{"formula": "ReO3-type WO3", "case": "biaxial ε_∥ = +1%, (001) plane", "experiment": "unstrained WO3 (monoclinic): band gap = 2.6 eV (approximate value)", "xc": "PBE", "theoretical bandgap energy [eV]": 0.5}
{"formula": "CaTiO2Te", "sg": "P3m1, #156", "xc": "PBE", "atomic volume [Å³/atom]": 17}